DFT results

Crystal	Space group	System	Theory	Work function [eV]
Zr3In	Pm-3n, No. 223	(211) surface plane	DFT (r2SCAN)	3.73
Ta4WGe3	I4/mcm, No. 140	(101) surface plane	DFT (r2SCAN)	4.26
MgZrAl2	P4/mmm, No. 123	(211) surface plane	DFT (r2SCAN)	3.84
Al2GeC	P63/mmc	(0001) surface	DFT (r2SCAN)	5.50
V4ZnSi7	C2/c, No. 15	(001) surface plane	DFT (r2SCAN)	4.15
scandium digermanide (ScGe2)	Cmcm, No. 63	(061) surface plane	DFT (LDA)	4.20
Pd3Pb3Bi4	Cmcm, No. 63	(061) surface plane	DFT (r2SCAN)	4.01
Na6BiS2	P-3m1, No. 164	(0001) surface plane	r²SCAN+rVV10	2.43